Simulation summary

rhombohedral B1 In1 P1 Sb1 (space group No. 160) was studied in vdW-DF-C09, where its polycrystalline shear wave velocity equals 2.910 km s⁻¹ and its Debye temperature from elastic wave velocities equals 342.7 K. Within PET-OMAD-S (machine-learned potential), rhombohedral B6 Ta2 Zr1 (space group No. 166) is found to have a polycrystalline shear wave velocity of 4.369 km s⁻¹ and a Debye temperature from elastic wave velocities of 682.1 K. tetragonal B2 Ga1 N2 P1 (space group No. 119) was studied in DFT (PBEsol), where its polycrystalline shear wave velocity equals 6.132 km s⁻¹ and its Debye temperature from elastic wave velocities equals 949.5 K. Within PET-OMAD-S (machine-learned potential), tetragonal La1 S2 Y1 (space group No. 123) is found to have a polycrystalline shear wave velocity of 2.498 km s⁻¹ and a Debye temperature from elastic wave velocities of 295.7 K. tetragonal B1 Ga1 P2 (space group No. 115) (+1% (001) biaxial strain) was studied in DFT (PBEsol), where its polycrystalline shear wave velocity equals 4.668 km s⁻¹ and its Debye temperature from elastic wave velocities equals 613.1 K. Within DFT (PBEsol), orthorhombic ordered Si0.5Ge0.25Sn0.25 (space group No. 42) (uniaxial strain ε = -0.5% along [010]) is found to have a polycrystalline shear wave velocity of 2.811 km s⁻¹ and a Debye temperature from elastic wave velocities of 318.5 K. Within DFT (PBEsol), tetragonal ordered Sc0.5Al0.5N (space group No. 129) (+0.8% (001) biaxial strain) is found to have a polycrystalline shear wave velocity of 6.334 km s⁻¹ and a Debye temperature from elastic wave velocities of 965.8 K. Within PET-OMAD-S (machine-learned potential), BaSrTe2 (space group P4/mmm) is found to have a polycrystalline shear wave velocity of 1.876 km s⁻¹ and a Debye temperature from elastic wave velocities of 182.7 K. ZrNb3C4 (space group Pm-3m) was studied in PET-OMAD-S (machine-learned potential), where its polycrystalline shear wave velocity equals 4.444 km s⁻¹ and its Debye temperature from elastic wave velocities equals 653.4 K. Within DFT-LDA, cubic Ag3 Cl4 Rb1 (space group No. 221) is found to have a polycrystalline shear wave velocity of 1.523 km s⁻¹ and a Debye temperature from elastic wave velocities of 182.5 K. wurtzite BP (space group No. 186) was studied in PET-OMAD-S (machine-learned potential), where its polycrystalline shear wave velocity equals 6.769 km s⁻¹ and its Debye temperature from elastic wave velocities equals 981.0 K. In experiments on BP (sphalerite, F-43m), the Debye temperature is 980 K (approximate, low-temperature form). Within DFT (PBEsol), trigonal Al1 Ba1 H1 Si1 (space group No. 156) (uniaxial strain ε = -2.4% along [0001]) is found to have a polycrystalline shear wave velocity of 3.279 km s⁻¹ and a Debye temperature from elastic wave velocities of 396.6 K. Within EAM (force field), FeAg3 (space group Pm-3m) (remark: not the ground state) is found to have a polycrystalline shear wave velocity of 2.176 km s⁻¹ and a Debye temperature from elastic wave velocities of 288.7 K. cubic F3 I1 Rb4 (space group No. 221) was studied in DFT (PBEsol), where its polycrystalline shear wave velocity equals 1.623 km s⁻¹ and its Debye temperature from elastic wave velocities equals 168.5 K. Within DFT (PBEsol), cubic ordered Cs0.25Rb0.75F (space group No. 221) is found to have a polycrystalline shear wave velocity of 1.794 km s⁻¹ and a Debye temperature from elastic wave velocities of 208.7 K. Within DFT (PBEsol), trigonal ordered Sc0.5In0.5N (space group No. 156) (-3% (0001) biaxial strain) is found to have a polycrystalline shear wave velocity of 2.887 km s⁻¹ and a Debye temperature from elastic wave velocities of 398.6 K. face-centered cubic Al was studied in DFT (PBEsol), where its polycrystalline shear wave velocity equals 3.355 km s⁻¹ and its Debye temperature from elastic wave velocities equals 443.1 K. In experiments on Al (Fm-3m), the transverse speed of sound is 3.08 km/s (293 K, isotropic solid) and the Debye temperature is 420 K (fcc, approximate). tetragonal ordered Ta0.5Nb0.5RuSb (space group No. 115) was studied in PET-OMAD-S (machine-learned potential), where its polycrystalline shear wave velocity equals 2.399 km s⁻¹ and its Debye temperature from elastic wave velocities equals 300.2 K. Within PET-OMAD-S (machine-learned potential), trigonal Be1 Cu3 Zn2 (space group No. 164) is found to have a polycrystalline shear wave velocity of 2.085 km s⁻¹ and a Debye temperature from elastic wave velocities of 310.6 K. rhombohedral ordered In0.5Al0.5N (space group No. 166) (+1% (0001) biaxial strain) was studied in DFT (PBEsol), where its polycrystalline shear wave velocity equals 4.373 km s⁻¹ and its Debye temperature from elastic wave velocities equals 657.1 K. Within DFT (PBEsol), tetragonal ordered Ge0.5Si0.5C (space group No. 115) is found to have a polycrystalline shear wave velocity of 5.984 km s⁻¹ and a Debye temperature from elastic wave velocities of 880.1 K. NbMo (space group Pm-3m) was studied in DFT-LDA, where its polycrystalline shear wave velocity equals 3.062 km s⁻¹ and its Debye temperature from elastic wave velocities equals 406.1 K. In experiments on Nb0.5Mo0.5 (alloy, bcc, Im-3m), the Debye temperature is 380 K (calorimetric). La2SbP (space group P4/mmm) was studied in DFT (PBEsol), where its polycrystalline shear wave velocity equals 2.509 km s⁻¹ and its Debye temperature from elastic wave velocities equals 266.5 K. Mg5Cd (space group P-62m) was studied in PET-OMAD-S (machine-learned potential), where its polycrystalline shear wave velocity equals 2.551 km s⁻¹ and its Debye temperature from elastic wave velocities equals 304.3 K.